First-principles data

Cs2MnSnCl6 (P4/mmm) was studied in HSE06, where its theoretical lowest direct bandgap equals 1.96 eV and its theoretical SOC-corrected band gap equals 1.76 eV.
Experimentally, In2Te4Zn (I-4) has a smallest direct gap of 1.87 eV (reflectivity) and a band gap of 1.4 eV (indirect, photoconductivity). defect chalcopyrite In2Te4Zn was studied in HSE06, where its theoretical lowest direct bandgap equals 1.73 eV and its theoretical SOC-corrected band gap equals 1.42 eV.
sulvanite-type Cu3NbTe4 was studied in r2SCAN+rVV10, where its theoretical lowest direct bandgap equals 1.55 eV.
Cr2NaO8Y (I-4m2, tetragonal) was studied in HSE06, where its theoretical lowest direct bandgap equals 3.51 eV.